Computed values

1. Ga₂TaO₃ [P4/nmm]: r2SCAN magnetic moment 0.00 μB/atom
2. Cd3IrO6 [R-3]: HSE06 magnetic moment 0.00 μB/atom
3. Cu₄SnTe₄ [C2/m]: r2SCAN magnetic moment 0.00 μB/atom
4. GaAlB2O6 [C2/c]: r2SCAN magnetic moment 0.00 μB/atom
5. Bi₂SnO₄ [P2₁]: r²SCAN+rVV10 magnetic moment 0.00 μB/atom
6. Ca3Y2Sb4 [P21]: r2SCAN magnetic moment 0.00 μB/atom
7. CoNiPd₄Si₃ [Amm2]: r2SCAN (remark: the magnetic order is undecided) magnetic moment 0.18 μB/atom
8. I-copper tungsten selenide: r²SCAN+rVV10 magnetic moment 0.00 μB/atom
9. Co2SiO4 [I-42d]: r2SCAN magnetic moment 0.00 μB/atom
10. MoNiIrSi₂ [Pmc2₁]: r2SCAN magnetic moment 0.00 μB/atom
11. Mn2FeWO6 [P1]: r²SCAN+U magnetic moment 0.00 μB/atom
12. ordered K₀.₅Li₀.₅Ge [I-42d]: r2SCAN magnetic moment 0.00 μB/atom
13. Ti₂MoN₄ [Pnnm]: r2SCAN magnetic moment 0.00 μB/atom
14. NiRhSe₄ [Pca2₁]: r2SCAN magnetic moment 0.00 μB/atom
15. Ta2FeB2 [P4/mbm]: r2SCAN magnetic moment 0.00 μB/atom
16. Cu₂MoO₅ [C2/c]: r2SCAN magnetic moment 0.00 μB/atom
17. Mn₂₂CuB₆ [Fm-3m]: r2SCAN magnetic moment 0.15 μB/atom
18. rubidium niobate [P6₃mc]: r2SCAN magnetic moment 0.00 μB/atom
19. ordered BeTe₀.₅Se₀.₅ [I-42d]: r2SCAN magnetic moment 0.00 μB/atom
20. LaNi₂O₃(NO₂) [I-42m]: r²SCAN+U magnetic moment 0.00 μB/atom
21. Be₄Ga₂Ge₃SiN₁₀ [P2₁]: r²SCANh magnetic moment 0.00 μB/atom
22. NbWMn6 [P4/mmm]: r2SCAN (remark: the magnetic order is undecided) magnetic moment 1.25 μB/atom
23. TiP2 [Pnma]: r²SCAN+rVV10 magnetic moment 0.00 μB/atom
24. Li₂HgGaGeSb [P3m1]: r²SCAN+D4 magnetic moment 0.00 μB/atom